Formula & Symmetry & Theory & Remark & Mean electronic relative permittivity & Long-wavelength refractive index (mean over directions) \\
\hline
tetragonal Bi1 In2 Pt4 Sb1 Ti4 & I$\bar{4}$, #82 & r²SCAN & doubtful & 20.13 & 4.487 \\
orthorhombic Au1 O3 Sc1 & Cmmm, #65 & r²SCAN & doubtful & 6.210 & 2.492 \\